DFT results

r2SCAN+rVV10 gives the reaction Ti-O + H2O → Ti-OH + H-O of one molecule with one Ti-O bond in amorphous TiSi2O6 (at one 1.8 Å bond picked as typical, with the attacked Ti bonded to 5 O, and the leaving O to 1 Si and 1 Ti at an angle of 123° to the bond, with the molecule beside it, before it reacts) (remark: a learned potential made the glass; other bonds change too) a Ti–O distance for the scissile bond (attacked to departing atom) of 1.82 angstrom, a r(Ti_attacked–O_molecule) of 4.93 angstrom, a separation between the incoming molecule's O and the transferred H of 0.98 angstrom and a distance between the leaving O and the transferred H of 4.68 angstrom.
r2SCAN+rVV10 predicts that the reaction Ti-O + H2O → Ti-OH + H-O of one molecule with one Ti-O bond in amorphous TiO2 (at one 2.02 Å bond picked as typical, with the attacked Ti bonded to 6 O, and the leaving O to 3 Ti at angles of 101° and 138° to the bond, in the product) (remark: a learned potential made the glass; other bonds change too; the attacked bond doesn't fully break) has a Ti–O distance for the scissile bond (attacked to departing atom) of 2.27 angstrom, a r(Ti_attacked–O_molecule) of 2.17 angstrom, a separation between the incoming molecule's O and the transferred H of 3.30 angstrom and a distance between the leaving O and the transferred H of 0.99 angstrom.
r2SCAN+rVV10 predicts that the reaction Ti-O + H2O → Ti-OH + H-O of one molecule with one Ti-O bond in a-SrTiO3 (at one 1.78 Å bond picked as typical, with the attacked Ti bonded to 4 O, and the leaving O to 1 Ti and 3 Sr at angles of 99°, 108° and 133° to the bond, in the product) (remark: a learned potential made the glass; other bonds change too; the attacked bond doesn't fully break) has a Ti–O distance for the scissile bond (attacked to departing atom) of 2.01 angstrom, a r(Ti_attacked–O_molecule) of 2.09 angstrom, a separation between the incoming molecule's O and the transferred H of 2.57 angstrom and a distance between the leaving O and the transferred H of 1.03 angstrom.